Calculated properties

According to DFT (PBE), In2ScBN4 in P3m1 has a CBM effective mass of 0.20 m₀.
At the DFT (PBEsol) level, tin dioxide in P3_221 shows a low-frequency dielectric constant of 8. Experimentally, SnO2 (cassiterite, P42/mnm) has a static permittivity of 14 (natural mineral, dielectric-liquid separation method).
At the DFT (PBE) level, NbSiC2 in P6_3mc (-1.6% uniaxial strain along [11-20]) shows a computed band gap Eg of 0.0 eV.
According to PBEsol+D3, Sn2CdMgO6 in R3 (-0.75% biaxial strain in the (10-10) plane) has a CBM effective mass of 0.22 m₀.
At the DFT (PBEsol) level, A15 Nb3Ga in Pm-3n shows a ρ of 8.641 g/cm3, a ⟨dNN⟩ of 2.634 angstrom, a unit cell dimension a of 5.116 angstrom and a ⟨d⟩ from the Ga site to its 12 NNs of 2.860 angstrom. Measurements on Nb3Ga (Pm-3n) find a = 5.165 Å (A15).
At the DFT (PBEsol) level, CrTiN2 in R-3m (at 1.5 GPa) shows a unit cell dimension a of 2.975 angstrom, a unit cell dimension c of 13.79 angstrom, a ρ of 6.026 g/cm3, a ⟨dNN⟩ of 2.056 angstrom, a shortest N nearest-neighbour distance of 2.046 angstrom and a longest N–X distance (X = first-shell neighbor) of 2.088 angstrom.
At the DFT (PBEsol) level, β-NaFeO2-type magnesium silicon nitride (+1.2% uniaxial strain along [010]) shows a longest N–X distance (X = first-shell neighbor) of 1.763 angstrom and a ⟨ε⊥⟩ of -0.413 %.
At the Stillinger-Weber (force field) level, ordered Hg0.8Zn0.2S in R3m (-2.4% biaxial strain in the (10-10) plane, other dimensions held) shows a strain energy Es of 15.65 meV atom⁻¹ and a direction-averaged in-plane stress σip (positive for tension) of -4.584 GPa.
At the MS2 level, tetragonal perovskite barium titanate (at 7.5 GPa) shows a computed band gap Eg of 2.2 eV. As measured, BaTiO3 (perovskite, P4mm) at ambient pressure has a band gap of 3.3 eV (approximate).
At the DFT (PBEsol) level, Pb5Sn2Si in P3m1 shows a formation energy per atom of 0.3 eV per atom.
At the PET-OMAD-S (machine-learned potential) level, PbAl2 in I4/mmm (remark: doubtful: it relaxed to a cell whose proportions differ from the given one's by over 8%; without LO-TO splitting) shows a highest phonon wavenumber at q = 0 (without LO–TO splitting) of 227 cm^-1.
According to PET-OMat-S (machine-learned potential), SnSi4C2Ge3 in Cm (+2% uniaxial strain along [001]) has a cell volume per atom of 18 A^3/atom.